crystal; symmetry; system; functional; remark; result
Sc3GaAl2N6; P-3m1, #164; neutral Sc-site vacancy (site 2 of 2), simulation box of 48 atoms; r2SCAN+rVV10; doubtful: the moment doesn't fit the electron count, so bands are partly filled on this k-mesh; "total magnetic moment per cell 2.33 Bohr magnetons; maximum site-projected spin moment 0.213 Bohr magnetons"
ordered PbS0.5Te0.5; R-3m, #166; neutral Pb on the Te site, simulation box of 32 atoms; DFT (LDA); doubtful; "total magnetic moment per cell 0.446 Bohr magnetons; maximum site-projected spin moment 0.055 Bohr magnetons"
KNaMg2P2; P4mm; Te substituting for P (site 2 of 2), 1 in 8; DFT-r2SCAN; doubtful: the moment doesn't fit the electron count, so bands are partly filled on this k-mesh; "total magnetic moment per cell 0.852 Bohr magnetons; maximum site-projected spin moment 0.062 Bohr magnetons"
cubic ZnSe; -; Ni on the Zn site, 6.25% Ni doping; DFT (LDA); -; "total magnetic moment per cell 2 Bohr magnetons; maximum site-projected spin moment 1.156 Bohr magnetons"
high-temperature tetragonal NbPO5; -; Sn on the Nb site, 1 in every 4 substituted; DFT-r2SCAN; -; "total magnetic moment per cell 1 Bohr magnetons; maximum site-projected spin moment 0.606 Bohr magnetons"
FeCuBi2O6; R3, #146; neutral Bi-site vacancy (site 2 of 2), simulation box of 40 atoms; TASK; "not the ground state; doubtful"; "total magnetic moment per cell 11 Bohr magnetons; maximum site-projected spin moment 3.420 Bohr magnetons"
MgCu2-type PuAl2; -; neutral Pu-site vacancy, simulation box of 24 atoms; DFT-PBEsol; doubtful: the moment doesn't fit the electron count, so bands are partly filled on this k-mesh; "total magnetic moment per cell 6.129 Bohr magnetons; maximum site-projected spin moment 4.927 Bohr magnetons"
ZrGeO4; C2/c, #15; Ir on the Ge site, 1 in every 4 substituted; DFT-r2SCAN; -; "total magnetic moment per cell 1 Bohr magnetons; maximum site-projected spin moment 0.675 Bohr magnetons"
La2NbO5; I4/m; Fe substituting for Nb, 1 in 4; DFT-r2SCAN; -; "total magnetic moment per cell 3 Bohr magnetons; maximum site-projected spin moment 2.467 Bohr magnetons"
In4Ga2AsSb5; P3m1, #156; Hg on the In site (site 2 of 4), 1 in every 12 substituted; r2SCAN+rVV10; doubtful; "total magnetic moment per cell 0.111 Bohr magnetons; maximum site-projected spin moment 0.012 Bohr magnetons"
CsAu3S2; P-3m1, #164; P on the S site, 1 in every 12 substituted; DFT (LDA); -; "total magnetic moment per cell 1 Bohr magnetons; maximum site-projected spin moment 0.502 Bohr magnetons"
BaScAsO5; C2/c, #15; neutral Sc-site vacancy, simulation box of 32 atoms; PBEsol+SOC; -; "total magnetic moment per cell 2.999 Bohr magnetons; maximum site-projected spin moment 0.679 Bohr magnetons; maximum absolute local orbital moment 0.007 Bohr magnetons"
Cs4AgI3; Cmmm, #65; Se on the I site (site 2 of 2), 1 in every 12 substituted; DFT-r2SCAN; -; "total magnetic moment per cell 1 Bohr magnetons; maximum site-projected spin moment 0.407 Bohr magnetons"
TaNb2VN4; P-6m2, #187; neutral vanadium-site vacancy, simulation box of 32 atoms; HSE12s; -; "total magnetic moment per cell 1.982 Bohr magnetons; maximum site-projected spin moment 0.793 Bohr magnetons"
InGa5AsSb5; P3m1; neutral Sb-on-Ga antisite (site 5 of 5), 36-atom cell; TM; doubtful; "total magnetic moment per cell 0.222 Bohr magnetons; maximum site-projected spin moment 0.022 Bohr magnetons"
NiPtO3; R-3, #148; Cl on the O site, 1 in every 24 substituted; DFT-r2SCAN; not the ground state; "total magnetic moment per cell 15 Bohr magnetons; maximum site-projected spin moment 1.637 Bohr magnetons"
Mg3Cd3Zn2S8; P-4, #81; neutral Zn-site vacancy (site 2 of 2), simulation box of 32 atoms; r2SCAN+SOC; -; "total magnetic moment per cell 2 Bohr magnetons; maximum site-projected spin moment 0.309 Bohr magnetons; maximum absolute local orbital moment 0.003 Bohr magnetons"
Sr3Ga3N5; P-1; neutral Sr vacancy (site 3 of 3), 44-atom cell; r2SCAN+D3(BJ); -; "total magnetic moment per cell 2 Bohr magnetons; maximum site-projected spin moment 0.611 Bohr magnetons"
CdZn2Se3; I-4m2, #119; Ag on the Cd site, 1 in every 5 substituted; DFT-r2SCAN; doubtful: the moment doesn't fit the electron count, so bands are partly filled on this k-mesh; "total magnetic moment per cell 0.852 Bohr magnetons; maximum site-projected spin moment 0.114 Bohr magnetons"
AgCdAlTe3; Cm; Co substituting for Al, 1 in 6; HSE06+SOC; doubtful; total magnetic moment per cell 2.042 Bohr magnetons
Sr2SnO4; Cmce; In substituting for Sn, 1 in 4; DFT-PBEsol; -; "total magnetic moment per cell 1 Bohr magnetons; maximum site-projected spin moment 0.154 Bohr magnetons"
Hf2PtS6; P-3m1, #164; neutral Hf-site vacancy, simulation box of 36 atoms; vdW-DF-cx; doubtful: the moment doesn't fit the electron count, so bands are partly filled on this k-mesh; "total magnetic moment per cell 1.623 Bohr magnetons; maximum site-projected spin moment 0.194 Bohr magnetons"
KNa2AsI6; R3, #146; neutral K-site vacancy, simulation box of 40 atoms; DFT-PBEsol; doubtful: the moment doesn't fit the electron count, so bands are partly filled on this k-mesh; "total magnetic moment per cell 0.768 Bohr magnetons; maximum site-projected spin moment 0.052 Bohr magnetons"
dolomite-type MnB2SnO6; -; neutral H in an interstitial position, simulation box of 40 atoms; AM05+U; -; "total magnetic moment per cell 19 Bohr magnetons; maximum site-projected spin moment 4.675 Bohr magnetons"
In6N4PAs; P3m1, #156; O on the N site (site 3 of 4), 1 in every 12 substituted; DFT (LDA); doubtful; "total magnetic moment per cell 0.000 Bohr magnetons; maximum site-projected spin moment 0.000 Bohr magnetons"
WVS3Se; Imm2, #44; neutral W-site vacancy, simulation box of 24 atoms; HSE06+D3(BJ); -; "total magnetic moment per cell 4 Bohr magnetons; maximum site-projected spin moment 1.169 Bohr magnetons"
YWN3; Pm, #6; C on the N site (site 2 of 3), 1 in every 21 substituted; r2SCAN+D3(BJ); -; "total magnetic moment per cell 1 Bohr magnetons; maximum site-projected spin moment 0.361 Bohr magnetons"
Ba2Pd4SbS7; P1, #1; distant dopant pair; optB86b-vdW; doubtful; "total magnetic moment per cell 0.332 Bohr magnetons; maximum site-projected spin moment 0.076 Bohr magnetons"
Cu2ZnSiS4; Pmn21, #31; Sc on the Zn site, 1 in every 4 substituted; DFT-PBEsol; -; "total magnetic moment per cell 0.926 Bohr magnetons; maximum site-projected spin moment 0.398 Bohr magnetons"
VZn7; Fm-3m; neutral Zn vacancy (next to 2 V and 10 Zn), 32-atom cell; DFT-PBEsol; doubtful: two programs disagree under PBEsol; "total magnetic moment per cell 0.390 Bohr magnetons; maximum site-projected spin moment 0.865 Bohr magnetons"
CaTiO3; R-3, #148; neutral Ca on the Ti site, simulation box of 40 atoms; DFT-r2SCAN; -; "total magnetic moment per cell 2 Bohr magnetons; maximum site-projected spin moment 0.506 Bohr magnetons"
AlVO4; Pnc2, #30; neutral Al on the vanadium site, simulation box of 24 atoms; r2SCAN+rVV10; -; "total magnetic moment per cell 2 Bohr magnetons; maximum site-projected spin moment 0.522 Bohr magnetons"